First-principles data

compound & space group & case & theory & result \\
\hline
SnHf$_{2}$ & C2/m, #12 & neutral vacancy on the Hf sublattice (VHf), μ_Hf at the Hf-rich limit & r²SCAN & formation energy 1.33 eV \\
Pd$_{9}$La$_{3}$Ba$_{2}$P$_{7}$ & P$\bar{6}$, #174 & (11$\bar{2}$1) facet & r2SCAN+rVV10 & surface energy 1.11 J/m² \\